According to G0W0's levels and their symmetry (from r2SCAN, with HSE06's spin-orbit coupling), pyrite-type MgTe2 (space group Pa-3) (start: r²SCAN) has an energy margin of the class assignment at the G0W0 level of 2.07 eV and a signed inversion gap at the G0W0 level (negative when bands are inverted) of 2.07 eV.